Computed values

| Formula | Theory | Remark | z(Ag) − z(outer atomic plane), charge state q = 0 [angstrom] | QB(Ag) at q = 0 [e] | net spin polarization N_↑ − N_↓ in the -1 charge state [μ_B] | Nearest-neighbour Ag–S distance in charge state -1 [angstrom] | z(Ag) − z(outer atomic plane), charge state q = -1 [angstrom] | QB(Ag) at q = -1 [e] |
|---|---|---|---|---|---|---|---|---|
| Ag adsorbed on free-standing single-layer 2H-MoS2 | HSE06 | such sites, shapes and spins missed their lab check | 2.15 | 0.27 | 0.0 | 2.78 | 2.17 | 0.08 |